Simulation summary

SnNS3 (R-3), uniaxial strain ∥ [11-20]: -2.4%
functional: HSE06
calculated band gap E_g: 0.00 eV